* Li2ErBiTe4 (R-3m): HSE (remark: 4f levels left out) computed min. direct gap 1.78 eV
* CsNaThF6 (Amm2): HSE computed min. direct gap 7.16 eV, theoretical density 4.17 g/cc
* Li4HgP2 (R-3m): HSE computed min. direct gap 2.21 eV
* AgAlS2 (P3m1): HSE computed min. direct gap 2.97 eV [measured: AgAlS2 (chalcopyrite, I-42d): band gap = 3.13 eV]
* Pb4CuO5 (P422): r²SCAN computed min. direct gap 0.83 eV
* MoSb2O6 (P-1): r2SCANh computed min. direct gap 2.45 eV, computed band gap with SOC 2.46 eV, theoretical density 5.63 g/cc
* Rb4Hf3O8 (R-3m): HSE computed min. direct gap 4.44 eV
* LiV2O5 (Cmcm): r2SCAN+U computed min. direct gap 0.51 eV
* Lu2ZnHfO6 (P21/c): r2SCANh computed min. direct gap 6.06 eV, computed band gap with SOC 5.64 eV, theoretical density 9.60 g/cc, energy above the lowest-energy combination of other phases 85 meV/atom
* BiSb3O8 (C2): HSE computed min. direct gap 4.00 eV
* Co2I3Cl (C2): HSE computed min. direct gap 3.41 eV, theoretical density 3.82 g/cc
* stannite Cu2ZnGeTe4: HSE computed min. direct gap 0.50 eV
* Gd7Lu2O3N7 (R3m): r²SCAN computed min. direct gap 0.87 eV
* (H5O2)(Cl2)Cl (P2/m): r2SCAN+D4 computed min. direct gap 2.95 eV
* Cs2Pt3S4 (Fmmm): HSE computed min. direct gap 2.75 eV
* CsCl-type silver monofluoride: HSE computed min. direct gap 2.33 eV, theoretical density 7.68 g/cc, energy above the lowest-energy combination of other phases 49 meV/atom [measured: AgF (Fm-3m): smallest direct gap = 4.63 eV (single crystal, direct transition at zone centre); AgF (rock salt (B1), Fm-3m): density = 7.076 g/cm³]
* Sr2Cd3I10 (P-3m1): HSE06+D3 computed min. direct gap 3.31 eV, theoretical density 5.27 g/cc, energy above the lowest-energy combination of other phases 36 meV/atom
* NbKrBr5 (P-1): HSE computed min. direct gap 2.58 eV
* perovskite KMgF3 (Pm-3m): r2SCAN0 computed min. direct gap 11.42 eV, theoretical density 3.23 g/cc, energy above the lowest-energy combination of other phases -24 meV/atom [measured: density = 3.15 g/cm³ (perovskite, single crystal, 293 K, bulk density)]
* KCaBi (P4/nmm): optB86b-vdW computed min. direct gap 1.18 eV
* C3HS5Br (P1): HSE computed min. direct gap 1.91 eV
* Sc2PtHgSn2 (R3m): HSE computed min. direct gap 1.34 eV, theoretical density 8.77 g/cc, energy above the lowest-energy combination of other phases -55 meV/atom
* MnTe (P-3m1): r2SCAN+rVV10 computed min. direct gap 1.80 eV [measured: MnTe (NiAs type, P63/mmc): smallest direct gap = 1.3 eV (approximate)]
* Ca5Si2N6 (Cm): HSE computed min. direct gap 3.97 eV